Simulation summary

| formula | system | theory | remark | result |
|---|---|---|---|---|
| polar o-phase (Pca21) HfO2 (011) film with 8 layers of metal ions and vacuum on both sides | polar axis ∥ c, biaxial strain ε = +3%, uncapped, P+ and P− faces as in the as-cut film | r²SCAN+rVV10 | not checked against measurements; the film left that phase as it relaxed, and what it became depends on the search | mean metal–ligand bond distance ⟨d⟩ in metal layer 7 numbered from the positive polar face 2.129 Å; mean metal–ligand bond distance ⟨d⟩ in metal layer 8 numbered from the positive polar face 2.113 Å |
| polar o-phase (Pca21) Hf0.5Zr0.5O2 (011) film with 8 layers of metal ions and vacuum on both sides | c as the polar axis, Hf layers alternating with Zr layers, 37 Å² surface cell with 1 H2O added to each side and 1 H⁺ removed from the positive side and placed on the negative side | r²SCAN+rVV10 | not checked against measurements | mean metal–ligand bond distance ⟨d⟩ in metal layer 7 numbered from the positive polar face 2.142 Å; mean metal–ligand bond distance ⟨d⟩ in metal layer 8 numbered from the positive polar face 2.092 Å |
| a free-standing (001) film of 16 cation layers cut from rutile (P42/mnm) TiO2 | bare | r²SCAN+rVV10 | not checked against measurements | mean nearest-neighbor cation–anion distance in cation layer 7 from the surface (two-face average) 1.946 Å; mean nearest-neighbor cation–anion distance in cation layer 8 from the surface (two-face average) 1.948 Å |
| polar o-phase (Pca21) ZrO2 (011) film with 8 layers of metal ions and vacuum on both sides | polar axis: c, adsorbed H2O: 4 per face, cell area: 38 Å² | r²SCAN+rVV10 | not checked against measurements | mean metal–ligand bond distance ⟨d⟩ in metal layer 7 numbered from the positive polar face 2.137 Å; mean metal–ligand bond distance ⟨d⟩ in metal layer 8 numbered from the positive polar face 2.133 Å |
| free-standing (110) film of 16 cation layers cut from zinc blende (F-43m) AlN | bare slab, Miller indices for a 4.4 × 4.4 × 4.4 Å cell | r²SCAN+rVV10 | not checked against measurements | mean nearest-neighbor cation–anion distance in cation layer 7 from the surface (two-face average) 1.889 Å; mean nearest-neighbor cation–anion distance in cation layer 8 from the surface (two-face average) 1.889 Å |
| unsupported 16-cation-layer slab model of the rutile (P42/mnm) SnO2 (001) surface | clean surface | r²SCAN+rVV10 | not checked against measurements | mean nearest-neighbor cation–anion distance in cation layer 7 from the surface (two-face average) 2.060 Å; mean nearest-neighbor cation–anion distance in cation layer 8 from the surface (two-face average) 2.061 Å |
| freestanding (210)-oriented film of rocksalt MgO (Fm-3m, 16 cation layers thick) | 2×1 lateral supercell (A = 39 Å²), top and bottom surfaces each carrying 2 HF | r²SCAN+rVV10 | not checked against measurements | mean nearest-neighbor cation–anion distance in cation layer 7 from the surface (two-face average) 2.093 Å; mean nearest-neighbor cation–anion distance in cation layer 8 from the surface (two-face average) 2.094 Å |
| free-standing wz-ZnO(0001) (bulk space group P6_3mc, thickness of 10 cation layers) | clean surface | r²SCAN+rVV10 | not checked against measurements; the relaxation didn't fully converge | mean metal–ligand bond distance ⟨d⟩ in metal layer 7 numbered from the positive polar face 1.959 Å; mean metal–ligand bond distance ⟨d⟩ in metal layer 8 numbered from the positive polar face 1.958 Å; mean metal–ligand bond distance ⟨d⟩ in metal layer 9 numbered from the positive polar face 1.950 Å; mean metal–ligand bond distance ⟨d⟩ in metal layer 10 numbered from the positive polar face 1.916 Å |
| unsupported 13-cation-layer slab model of the rutile (P42/mnm) GeO2 (001) surface | clean surface | r²SCAN+rVV10 | not checked against measurements | mean nearest-neighbor cation–anion distance in cation layer 7 from the surface (two-face average) 1.886 Å |